Simulation summary

La7 Mo7 O30 [R-3]
functional: r2SCAN+U
cell volume per atom: 13.2 Å³ per atom

As2 Co1 O6 [P-31m]
functional: r2SCAN+U
cell volume per atom: 9.9 Å³ per atom

Ba1 In1 Pd2 [Pmmn]
functional: r2SCAN
cell volume per atom: 25.9 Å³ per atom

Cu6 La5 [Cmmm]
functional: r2SCAN
cell volume per atom: 23.9 Å³ per atom